Computed values

GGA-PBEsol run on GaHBr in C2/m, monoclinic finished: mean bond length between the Ga site and its 7 nearest neighbours = 3.039 Å